First-principles data

Y2CS [R3m] by PBEsol on HSE06 bands+SOC (remark: doubtful) -> isotropically averaged hole mobility (T = 300 K) 66.51 cm² V⁻¹ s⁻¹, hole mobility perpendicular to the c axis at 300 K 78.74 cm² V⁻¹ s⁻¹, c-axis hole mobility at 300 K 42.06 cm² V⁻¹ s⁻¹, μp (∥ strained plane, avg., 300 K) 60.40 cm² V⁻¹ s⁻¹, hole mobility μ⊥ at 300 K (perpendicular to the strain plane) 78.74 cm² V⁻¹ s⁻¹
BSe [R-3m] by PBEsol on HSE06 bands+SOC (remark: doubtful) -> isotropically averaged hole mobility (T = 300 K) 316.3 cm² V⁻¹ s⁻¹, c-axis hole mobility at 300 K 565.5 cm² V⁻¹ s⁻¹